DFT results

Crystal	Symmetry	Method	Result
NiTeSe4	P-1, triclinic	PBEsol+DMFT	theoretical band gap 0.00 eV
Ca7MgSi4	P-43m, cubic	r2SCAN meta-GGA	highest zone-centre vibration of the computed cell 261.4 cm⁻¹; energy of mixing from Mg2Si and Ca2Si in the Fm-3m structure 19.49 meV/atom